Calculated properties

With harmonic transition-state theory on optB88-vdW//rev-vdW-DF2, we obtain for the surface reaction CHCH2CHC_ads → CCH2CHC_ads + H_ads on single-crystal Ru(0001) (remark: the same calculation in rev-vdW-DF2 missed its lab check on barriers) a log10(kf/s⁻¹) at 200 °C of 11.4, a log10(kf/s⁻¹) at 300 °C of 11.7, a log10(kf/s⁻¹) at 400 °C of 12.0 and a log10 of the reverse rate constant in s⁻¹ at 300 °C, per site at unit coverages of 7.5.